Crystal & Case & Theory & Remark & Partial charge of the reacting O atom at the transition state from Bader analysis [e] & Partial charge of the reacting Ru atom at the transition state from Bader analysis [e] & Partial charge of the reacting C atom at the transition state from Bader analysis [e] \\
\hline
methyl-functionalized amorphous SiO2 (model of SiOCH) with 2.8 Si-CH3/nm² and 1.4 OH/nm² & reaction [C2H3O2]* + RuCpEt(CO)2 → [C2H3O2]Ru(C5H5)Et(CO)* + CO (RuCpEt(CO)2 = dicarbonyl(cyclopentadienyl)(ethyl)ruthenium) at a full inhibitor layer of acetic acid (bound by AcOH + OH* → C2H3O2* + H2O; 0.7 per nm²), 1.45 nm² cell & r2SCAN+rVV10 & an unconfirmed saddle; one patch of a glass that a learned potential made; the slab may have a lower form & -1.21 & 0.84 & 1.08 \\